DFT results

crystal, space group, theory, remark, "E_mix (ref. ZnTe and CdTe, both F-43m) [meV per atom]"
ordered Zn0.5Cd0.5Te, P-4m2, HSE06 hybrid DFT, doubtful: it includes the strain energy of another functional's geometry, 9.163